Computed values

| Formula | Space group | Case | Method | Remark | Result |
|---|---|---|---|---|---|
| MgTiO<sub>3</sub> (magnesium metatitanate) | P-1 | (010) surface, 9.7 Å film | sX-LDA | doubtful: it includes the strain energy of another functional's geometry | surface energy 1.3 J/m² |
| Pt-Pd-Ni compound PtPd<sub>4</sub>Ni<sub>4</sub> | I4/mmm | point defect Fe<sub>Ni</sub>, 1 in 12 | DFT (r2SCAN) | - | lattice constant a 8.086 Å; lattice constant c 3.662 Å; mean distance from the doped site to its 12 nearest neighbours 2.643 Å; change in volume per atom 0.431 % |
| Y6Si2SbTe3 | P-1 | Ga substituting for Si, 1 in 6 | PET-OMAD-S (machine-learned potential) | - | substitution energy 0.9 eV |
| BiSeI (bismuth selenoiodide) | Pnma | (010) surface, 8.5 Å film | DFT (r2SCAN) | - | surface energy 0.2 J/m² |
| ordered In<sub>0.4</sub>Ga<sub>0.6</sub>Sb | I-4m2 | neutral point defect V<sub>Ga</sub> (site 2 of 2), 30-atom cell | DFT (r2SCAN) | - | mean outward shift of the defect site's first shell of neighbours -0.246 Å; largest shift of a host atom 0.278 Å |
| calcium tungsten nitride (Ca<sub>3</sub>WN<sub>3</sub>) | P6<sub>3</sub>/m | (0001) surface, 10.0 Å film | DFT-PBEsol | - | work function 2.9 eV |
| Cs<sub>2</sub>LiO<sub>4</sub>P | Cmc2<sub>1</sub> | point defect Pt<sub>Li</sub>, 1 in 4 | hybrid DFT (HSE06) | - | substitution energy 5.4 eV |
| magnesium zirconium nitride (MgZr<sub>3</sub>N<sub>4</sub>) | I4/mmm | (100) surface, 6.8 Å film | DFT (r2SCAN) | - | mean distance to the nearest neighbour 2.190 Å; distance between the film's outermost nuclei 4.657 Å; shortest distance between two atoms 2.138 Å |